{"compound": "L21 GaMnIr₂", "method": "LDA", "spin-spiral wave vector magnitude q from the generalized Bloch theorem [° per nm]": 0}
{"compound": "hexagonal InFeO₃", "method": "LDA+U", "spin-spiral wave vector magnitude q from the generalized Bloch theorem [° per nm]": 718}
{"compound": "Mn₇Ni₂Mg₁₁Ge₁₀O₄₀", "space_group": "R3̄m", "method": "LDA+U", "spin-spiral wave vector magnitude q from the generalized Bloch theorem [° per nm]": 387}
{"compound": "Ta₄Sn₂MnLi₂S₉", "space_group": "R3m", "method": "LDA", "spin-spiral wave vector magnitude q from the generalized Bloch theorem [° per nm]": 358}
{"compound": "Cr₆GaCu₇O₁₄", "space_group": "R3̄", "method": "LDA", "spin-spiral wave vector magnitude q from the generalized Bloch theorem [° per nm]": 320}
{"compound": "FeMnF₅", "space_group": "C2/c", "method": "LDA+U", "spin-spiral wave vector magnitude q from the generalized Bloch theorem [° per nm]": 297}
{"compound": "Al2VO4", "space_group": "Pmmn", "method": "LDA+U", "spin-spiral wave vector magnitude q from the generalized Bloch theorem [° per nm]": 230}
{"compound": "CaCr2O4", "space_group": "Pnma", "method": "LDA+U", "spin-spiral wave vector magnitude q from the generalized Bloch theorem [° per nm]": 368}